{"formula": "α-cristobalite SiO2(101) with 2.4 OSiMe3 and 2.4 OH per nm²", "case": "surface Si atom (bonded to O and 2 C, and to C of the adsorbate; 1.3 Å below the adsorbate-free surface's top heavy atom) beside reacted NiCp2 (turned into C11H13Ni (with CH3 from the slab, on Si)), coverage 0.61 per nm²", "xc": "r2SCAN+rVV10", "remark": "one of several forms of this termination; other products may be lower", "bonded Si–O distance [Å]": 1.67, "shortest Si–C bond [Å]": 1.85, "distance from Si to its farthest bonded C neighbor [Å]": 1.86, "Si–C(ads) bond length [Å]": 1.88}